DFT results

* Al₇InP₂As₂Sb₄ (space group No. 8): PBEsol enthalpy of formation -0.2 eV/atom
* Ga3Al2As5 (space group Cm): SevenNet-l3i5 (machine-learned potential) enthalpy of formation -0.4 eV/atom
* rutile VO₂ (space group No. 136): r²SCAN (remark: doubtful: it includes the strain energy of another functional's geometry) enthalpy of formation -2.6 eV/atom [lab value: formation enthalpy = -713 kJ/mol (tetragonal)]
* Pt₂S₂SeTe (space group No. 8): LDA enthalpy of formation -0.5 eV/atom
* Ag₂PdSn (space group No. 156): PET-OMAD-S (machine-learned potential) enthalpy of formation 0.0 eV/atom
* AgPd₃Zn₄ (space group No. 166): SevenNet-0 (machine-learned potential) enthalpy of formation -0.4 eV/atom
* NaLiTaNbS₆ (space group No. 146): PBE enthalpy of formation -0.9 eV/atom
* MgZnSe2 (space group P3m1): PBE (remark: doubtful: it includes the strain energy of another functional's geometry) enthalpy of formation -1.0 eV/atom